Calculated properties

gaseous V(NtBu)Br3, name: tribromo(tert-butylimido)vanadium by binary-encounter-Bethe (BEB) theory on Hartree-Fock orbitals with an ωB97M-V threshold (remark: not checked against measurements; its ionization threshold is unsure) → maximum of the total ionization cross section σ_ion(E) for electron collisions 25.9 Å², electron kinetic energy at the ionisation cross-section peak (E_peak) 72 eV